Calculated properties

Crystal & System & Method & Remark & Mean length of the stretching bonds [Å] \\
\hline
low-cristobalite SiO$_2$(101) (single-silanol coverage: 4.9 nm⁻²) & band of the O-H stretch of hydrogen-bonded OH bonded to Hf and Si (one mode per cell) at the reacting site after the step O-H* + HfI4 → O-HfI3* + HI, 1.6 nm² cell & DFT (PBEsol) & the product may have lower forms & 1.002 \\